Within PET-OMat-S (machine-learned potential), MgCdHF₃ [No. 63] is found to have an average volume per atom of 13 Å3/atom. MgAl₂SnO₆ [No. 155] (at 12 GPa) was studied in r²SCAN, where its average volume per atom equals 9 Å3/atom.